Computed values

PBE gives U₃P₂Te₂ (space group I2₁3, #199) a crystallographic density Dx of 10.18 g/cm³, a formation energy with respect to competing phases of 160 meV atom⁻¹, a cohesive energy of the solid of 5.07 eV/atom and an electronic density of states at the Fermi level N(EF) of 1.57 per eV per atom.

r2SCAN gives PbTaS₂ (space group P6₃/mmc, #194) a crystallographic density Dx of 8.58 g/cm³, a formation energy with respect to competing phases of -19 meV atom⁻¹, a cohesive energy of the solid of 5.18 eV/atom and an electronic density of states at the Fermi level N(EF) of 0.30 per eV per atom.

r2SCAN gives GdScPt₂ (space group Pnma, #62) a site magnetic moment (max.) of 7.07 μB, a saturation magnetisation μ_0M_s of 1.02 T, a Fermi-level spin polarization magnitude of 8 % and an E(lowest non-FM order) − E(FM) of 4 meV per magnetic atom.

r²SCANh gives Be₅B₁₂ (space group P1, #1) a formation enthalpy of -0.01 eV/atom.

HSEsol predicts that thallium tantalum selenide (space group P-43m, #215) has a calculated E_gap of 3.83 eV.

HSE06 gives (HClO)(Cl₂O) (space group P2₁, #4) a calculated E_gap of 3.48 eV.

r2SCAN predicts that K₂VO₂(AsO₄) (space group Pmc2₁, #26) has a calculated E_gap of 3.58 eV.

r2SCAN gives Zr₂Mn₃Fe (space group C2, #5) a formation enthalpy of -0.10 eV/atom.